Compound	Symmetry	System	Method	Remark	Result	expt.
ScAlSb2	R3m, rhombohedral	Sc(Al)^{×}, 28-atom host supercell	HSEsol	-	calculated largest spacing between adjacent energy levels near the Fermi level 1.645 eV; calculated E_gap (HOMO-LUMO) 1.645 eV	-
ordered Ga1.5Al0.5O3	R3, rhombohedral	Si(Al), 1/4 substitution	PW91	doubtful: it includes the strain energy of another functional's geometry	energy of substitution 2.96 eV	-
ordered Ge0.5Si0.5O2	P21/c, monoclinic	(001)-oriented surface, thickness t = 7.0 Å	PBEsol+D3(BJ)	-	ionization energy 7.16 eV	-
GST124	R3m, rhombohedral	2D sheet, 1-layer	r2SCAN+rVV10	doubtful	E_vac − E_CBM 4.16 eV	-
ordered MgSn0.5Si0.5N2	I-4, tetragonal	S(N), 1/20 substitution	BLYP	doubtful: it includes the strain energy of another functional's geometry	energy of substitution 1.92 eV	-
Sn2Si	Imma, orthorhombic	-	MS2	-	density of states within about 0.4 eV of the Fermi energy 0.089 states/eV per atom	-
Nb2WMo2	R-3m, rhombohedral	-	optB86b-vdW	doubtful: it includes the strain energy of another functional's geometry	ΔEf -0.07 eV/atom	-
cesium hexachlorostannate	I4/mmm, tetragonal	-	r2SCAN meta-GGA	-	calculated energy gap 3.19 eV	Cs2SnCl6 (vacancy-ordered double perovskite, Fm-3m): band gap = 3.9 eV
ThIr2Si2	P4/nmm, tetragonal	V(Ir)^{×} (4-fold site), 30-atom supercell, elemental reference states	PET-OMat-S (machine-learned potential)	-	formation energy E_f 2.61 eV	-
ZrLi	P4/nmm, tetragonal	(100)-oriented surface, thickness t = 4.5 Å	DFT (PBEsol)	-	work function φ 3.33 eV	-
ordered Ga0.4Al0.6P0.8As0.2	R3m, rhombohedral	(11-20)-oriented surface, thickness t = 3.9 Å	DFT (PBEsol)	-	average distance from each atom to its closest neighbor 2.304 Å; separation of the film's two opposite outermost atomic planes 2.612 Å; separation of the closest pair of atoms 2.282 Å	-
CdP2	I4122	In substituting for Cd, 1 in 8	DFT (PBEsol)	-	unit-cell edge length a 7.653 Å; lattice parameter c 4.505 Å; average nearest-neighbor distance at the 4-coordinate dopant site 2.658 Å; relative change in mean atomic volume 1.130 %	-
Zr3S2Se4	R3	Br substituting for S (site 2 of 2), 1 in 8	PBE+D3(BJ)	doubtful	energy of substitution -0.08 eV	-
NaLaHfZrO6	Cm, monoclinic	-	MACE-MPA-0 (machine-learned potential)	doubtful: the cell and its end members may not have kept one structure	mixing energy relative to NaLaZr2O6 and NaLaHf2O6 in the Imm2 structure 0.563 meV per atom	-
cuprous oxide	Pn-3m, cubic	H(i)^{×}, 24-atom host supercell	r2SCAN meta-GGA	-	max. displacement of host atoms 0.152 Å	-
anatase-type zirconia	-	(001)-oriented surface, thickness t = 8.1 Å	DFT (PBE)	-	average distance from each atom to its closest neighbor 2.078 Å; separation of the film's two opposite outermost atomic planes 6.370 Å; separation of the closest pair of atoms 2.072 Å	-